DFT results

tetragonal In3RhSc4 (P4/mmm, No. 123)
functional: DFT (r2SCAN)
density of states at the Fermi level: 0.55 per eV per atom

FeNi2B (Pnma)
functional: DFT (r2SCAN)
density of states at the Fermi level: 0.53 per eV per atom